Within TASK, cubic perovskite lead metastannate (remark: doubtful) is found to have a hole effective mass (harmonic mean over directions) of 1.536 m_e.
Within DFT (PBE), a free-standing 2D crystal of ordered WSe₁.₅Te₀.₅ is found to have a hole effective mass (harmonic mean over directions) of 0.459 m_e.